DFT results

r²SCAN+U run on CrMoO6Si (#102) finished: ρ = 5.26 g/cm3, energy relative to competing phases = 70 meV atom⁻¹
PBEsol run on PtHg2 (P4/mmm) finished: ρ = 15.15 g/cm3, DOS(EF) = 0.31 per eV per atom; vs experimental value: density 15.6 g/cm³ (PtHg2 type, tetragonal, calculated from lattice parameters)
r²SCAN+rVV10 run on Al2PbTe4 (#66) finished: ρ = 5.67 g/cm3, energy relative to competing phases = 16 meV atom⁻¹, cohesive energy (E_coh) = 3.44 eV per atom
r²SCAN+rVV10 run on Cl6SnTi (#148) finished: ρ = 3.16 g/cm3, energy relative to competing phases = 40 meV atom⁻¹, cohesive energy (E_coh) = 3.63 eV per atom
r2SCAN run on B4NiSm (#65) finished: ρ = 6.97 g/cm3, energy relative to competing phases = 116 meV atom⁻¹, DOS(EF) = 0.32 per eV per atom
r²SCAN+U run on Cs2NiO3Tl (#2) finished: ρ = 5.83 g/cm3, energy relative to competing phases = 61 meV atom⁻¹
r²SCAN+rVV10 run on Ga2Te5Zn4 (#141) finished: ρ = 5.59 g/cm3, energy relative to competing phases = 16 meV atom⁻¹, cohesive energy (E_coh) = 2.75 eV per atom
r2SCAN run on AuCaO6Pt2 (#65) finished: ρ = 9.75 g/cm3, energy relative to competing phases = 58 meV atom⁻¹, cohesive energy (E_coh) = 4.48 eV per atom, DOS(EF) = 0.23 per eV per atom
r2SCAN run on H5P2Pd12 (#25) finished: ρ = 10.02 g/cm3, energy relative to competing phases = 24 meV atom⁻¹, cohesive energy (E_coh) = 3.81 eV per atom, DOS(EF) = 0.29 per eV per atom
r2SCAN run on NaCl-type scandium bismuthide finished: ρ = 7.77 g/cm3, energy relative to competing phases = 10 meV atom⁻¹, cohesive energy (E_coh) = 4.00 eV per atom, DOS(EF) = 0.15 per eV per atom
r2SCAN run on Co2NiSi6 (#164) finished: ρ = 5.05 g/cm3, energy relative to competing phases = -4 meV atom⁻¹, cohesive energy (E_coh) = 5.10 eV per atom, DOS(EF) = 0.22 per eV per atom
PBEsol run on BeMn (#221) finished: ρ = 5.53 g/cm3, energy relative to competing phases = 168 meV atom⁻¹, DOS(EF) = 0.61 per eV per atom